Crystal	Symmetry	Functional	Remark	Result
tetragonal Pd4AgZn15	P4/mmm	r2SCAN meta-GGA	-	absorption of a small sphere in water (400 to 700 nm) 21 μm²/μm³; absorption of a small sphere in water (700 to 1350 nm) 2.2 μm²/μm³
tetragonal FePt5Sb	P4/mmm	r2SCAN meta-GGA	-	states at Fermi level with spin-orbit coupling 0.32 per eV per atom
Ba12Pt5As	C2/m	r²SCAN+rVV10	-	elastic constant (C44) 3.3 GPa; elastic constant (C55) 3.0 GPa; elastic constant (C66) 10.3 GPa; elastic constant (C15) 1.9 GPa; elastic constant (C25) -1.8 GPa; elastic constant (C35) -0.1 GPa
LaPd2In	Pmma	r2SCAN meta-GGA	-	plasma frequency 4.20 eV; rms Fermi velocity 6.24 ×10⁵ m/s; resistivity times mean free path 18.0 ×10⁻¹⁶ Ω m²; lowest plasma frequency 3.62 eV; highest plasma frequency 4.84 eV; resistivity times mean free path along best axis 14.0 ×10⁻¹⁶ Ω m²
orthorhombic HfTi5Rh6	Immm	r2SCAN meta-GGA	-	states at the Fermi level per eV per atom of its element (Hf 5d) 0.68; states at the Fermi level per eV per atom of its element (Ti 3d) 1.03; states at the Fermi level per eV per atom of its element (Rh 4d) 0.36
Pd3InSb8	R-3	r²SCAN+rVV10	metallic, and in good metals electrons carry most of the heat	bulk over shear modulus 2.71; longitudinal sound speed 3.98 km/s; transverse sound speed 1.98 km/s; mean sound speed 2.22 km/s; Debye temperature 228 K; minimum lattice thermal conductivity 0.53 W/(m K)
orthorhombic Y11Au4In9	Cmmm	r2SCAN meta-GGA	-	states at Fermi level with spin-orbit coupling 0.50 per eV per atom
monoclinic Ag2Au8In	C2/m	r2SCAN meta-GGA	-	field gradient Vzz (Ag) 4.19 ×10²¹ V/m²; field gradient's asymmetry (Ag) 0.30; field gradient Vzz (In) 9.99 ×10²¹ V/m²; field gradient's asymmetry (In) 0.43; quadrupole coupling size (In) 187 MHz; highest NQR line (In) 30.6 MHz
orthorhombic CsCeHgTe3	Cmcm	r²SCAN+rVV10	-	energy above hull 0.0 meV/atom; cohesive energy 3.44 eV/atom; density 6.18 g/cm³; formation energy with spin-orbit coupling -1.219 eV/atom
monoclinic K2Cr2SiSe6	C2/m	r²SCAN+rVV10 shifted to the HSE06 gap	-	calculated onset above band gap 0.25 eV; onset of direct absorption at 10 per μm 2.38 eV; direct absorption at 589 nm 0.00 per μm; efficiency of an ideal solar cell 0.5 μm thick by direct absorption 15.3 %
tetragonal TiNiZn2	I4/mmm	r2SCAN meta-GGA	-	mean Bader basin volume (Ti) 10.3 Å³; mean Bader basin volume (Ni) 14.4 Å³; mean Bader basin volume (Zn) 14.5 Å³
tetragonal Pd4Cu	I4/mmm	r2SCAN meta-GGA	-	interband ε2 (0.5 eV) 75; interband ε2 (0.75 eV) 52; interband ε2 (1 eV) 41; interband ε2 (1.25 eV) 34; interband ε2 (1.5 eV) 26; interband ε2 (2 eV) 17
tetragonal RuRh6Pd	P4/mmm	r2SCAN meta-GGA	-	mean Bader basin volume (Ru) 13.3 Å³; mean Bader basin volume (Rh) 13.9 Å³; mean Bader basin volume (Pd) 14.1 Å³
hexagonal TmAl3C3	P63/mmc	r2SCAN meta-GGA	-	electron density of states mass 0.86 m_e; effective density of conduction states at 300 K 2e+19 per cm³; distance to the next conduction band 0.17 eV; hole mass 0.37 m_e; hole density of states mass 0.55 m_e; effective density of valence states at 300 K 1e+19 per cm³
monoclinic FeMoF5	C2/c	r²SCAN+U	-	density 4.05 g/cm³
triclinic C6H8Cl2CuN4	P-1	r²SCAN+rVV10	-	elastic constant (C45) -0.8 GPa; elastic constant (C46) -0.7 GPa; elastic constant (C56) -0.5 GPa
Co2Pt	Pnma	r2SCAN meta-GGA	-	elastic constant (C44) 134 GPa; elastic constant (C55) 50.0 GPa; elastic constant (C66) 152 GPa
Ti2(PO4)2(SeO4)	Cc	r2SCAN meta-GGA	-	density 3.03 g/cm³
rhombohedral Cu9S5	R-3m	r2SCAN meta-GGA	-	wavelength (dip in reflectance) 440 nm; reflectance (dip in reflectance) 27 %
orthorhombic Mg3In3Sn2	Pmmm	r2SCAN meta-GGA	-	mean Bader charge (Mg) 1.45 e; mean Bader charge (In) -0.57 e; mean Bader charge (Sn) -1.32 e
tetragonal Na4PaO5	I4/m	r2SCAN meta-GGA	-	interband ε2 (3 eV) 1.4; interband ε2 (5 eV) 1.7
monoclinic Li3ErY2Te6	C2/m	r²SCAN+rVV10	-	energy of formation -1.5 eV per atom
RbGeNbS5	P-1	r²SCAN+rVV10	-	electron density of states mass 1.5 m_e; effective density of conduction states at 300 K 4.4e+19 per cm³; distance to the next conduction band 0.74 eV; hole mass 2.1 m_e; hole density of states mass 6.1 m_e; effective density of valence states at 300 K 3.8e+20 per cm³
monoclinic Hf4C2O	C2/m	r2SCAN meta-GGA	-	shear modulus 121 GPa; Young's modulus 301 GPa; Poisson ratio 0.24; density 12.9 g/cm³; hydrostatic bulk modulus 192 GPa; universal anisotropy index 0.58